| Formula | Space group | Case | Theory | Remark | Result |
|---|---|---|---|---|---|
| aqueous cleavage of the Si-Si bond of SiH(OSiH3)2-SiH3 (a cluster model of silicon's native oxide) by HF with H3O⁺ | - | +3 explicit H2O, [preassociated etchant] = 1 M, direct path, no adduct, not the lowest found | ωB97M-V/C-PCM//B3LYP-D4 | this method missed its lab check | Gibbs free energy barrier at 25 °C (largest rise from the reactants or any preceding minimum) 155.6 kJ mol⁻¹ |
| F- and NH-terminated amorphous Si3N4 (4.3 and 4.3 per nm², respectively) | - | surface Si atom (bonded to 4 N, and to N of the adsorbate; 1.5 Å below the adsorbate-free surface's top heavy atom) beside intact adsorbed aniline, areal coverage of 0.86 per square nanometer | r²SCAN ΔSCF on r²SCAN+rVV10 geometries | its lab check passed, but had no case like this; one small patch, and a learned potential made the glass; the surface is metastable, as it has a lower form | Si 2p3/2 core-level binding energy (CLBE, from the surface's pre-adsorption vacuum level, aligned to one measured peak) 107.02 eV; ΔBE(Si 2p3/2) vs. the substrate peak 0.00 eV; ΔBE_initial(Si 2p3/2) vs. substrate peak 0.06 eV; final-state relaxation term in BE(Si 2p3/2) − BE(substrate Si 2p3/2) -0.06 eV |
| aqueous [Mo(C2H3O2)(H2O)5]²⁺ | - | octahedral, quartet, ligand bound by 1 carboxyl O; ligand, in any protonation state: acetate | ωB97M-V/SMD//B3LYP-D4 with no outer waters | - | partial charge on Mo from IAO population analysis 1.56 e; IAO-based charge of coordinated acetate -0.54 e; average net charge per water ligand from IAO population analysis 0.20 e; IAO charge on the most positive H 0.451 e; spin population at the Mo center 2.88 |
| an extra Rh atom in densified amorphous SiO2 | - | charge 0, mean over cells | PBEsol on r²SCAN geometries | not checked against measurements; the glass is a bond-switching model | ΔE‡ for 10 Å migration from the lowest-energy site 1.18 eV |
| aminated monoclinic HfO2(001) (bridging NH2: 3.8 nm⁻², bridging OH: 3.8 nm⁻²) | - | surface Hf atom (bonded to 6 O; 1.7 Å below the adsorbate-free surface's top heavy atom) beside intact adsorbed Cl2, areal coverage of 0.95 per square nanometer | HSE06 ΔSCF on r²SCAN+rVV10 geometries | its lab check passed, but had no case like this; the surface is metastable, as it has a lower form; its calibration, in a metal, may not carry over; at best metastable, as a reacted form is lower; a bond of the surface opens; less sure for a transition metal in a compound | Hf 4f7/2 core-level binding energy (CLBE, from the surface's pre-adsorption vacuum level, aligned to one measured peak) 20.87 eV |
| niobium disilicide | P6_222, hexagonal | Mg diffusing interstitially | PBEsol on r²SCAN geometries | not checked against measurements | migration energy along [001] 0.93 eV; 3D migration barrier 1.12 eV; dissolution energy of Mg at the rate-limiting saddle point (reference: bulk magnesium) 5.57 eV |
| reaction WOCl4(g) + 3 SiH3N(CH3)2(g) → WSi2(s) + SiCl4(g) + 2 CH3NCH2(g) + HCN(g) + CO(g) + 8 H2(g) | - | - | ωB97M-V with measured sublimation enthalpies and rev-vdW-DF2's formation energy of the solid | this method missed its lab check | change in enthalpy on reaction, ΔH, at 298 K 1.97 eV |
| the reaction Si2Cl6* → 2 SiCl3* on Co/Si-terminated CoSi(100) precovered with 2.6 CH2CHCH2 per nm² | - | 1.17 nm² cell | harmonic transition-state theory on rev-vdW-DF2 | this method missed its lab check on clean surfaces' barriers; may be too fast, as any rise to the separated fragments isn't counted | log₁₀ of the reaction probability per gas-surface collision at 300 °C, without blocking by the layer -4.8 |
| gaseous Hf(OMe)4(PMe3) | - | name: tetramethoxo(trimethylphosphine)hafnium | G0W0@ωB97X-D3(BJ)//ωB97X-D3(BJ) | not checked against measurements | binding energy of occupied level 7, counted from the highest, with levels of like energy grouped 13.9 eV; binding energy of occupied level 8, counted from the highest, with levels of like energy grouped 14.3 eV; binding energy of occupied level 9, counted from the highest, with levels of like energy grouped 14.3 eV; binding energy of occupied level 10, counted from the highest, with levels of like energy grouped 14.7 eV; binding energy of occupied level 11, counted from the highest, with levels of like energy grouped 14.8 eV; binding energy of occupied level 12, counted from the highest, with levels of like energy grouped 14.9 eV |
| atomic H on the Si-terminated C49-TiSi2(021) surface | - | axes a < c < b, 1.2 H atoms/nm², most stable site | rev-vdW-DF2 | the real surface would probably be partly covered by its own adatoms | maximum host-atom displacement 0.21 angstrom; host strain energy E_strain 0.10 eV |
| Ru(0001), with a quarter layer of O in hcp hollows (2×2) | - | reaction Si2Cl6 → SiCl3* + SiCl3* (dissociative adsorption; SiCl3 = trichlorosilyl), 1.01 nm² cell | r²SCAN+rVV10 | - | zero-point vibrational contribution to the energy of reaction, with the separated reactants as the zero of energy and the product as the final state 0.04 eV |
| V on Ta's site in amorphous Ta50N32O18 | - | mean over sites | r2SCAN | a learned potential made the glass | net Bader charge of V 1.15 e; Bader volume of V 10.2 Å3; V magmom 0.6 μ_B; distance from V to its nearest neighbor 2.00 angstrom |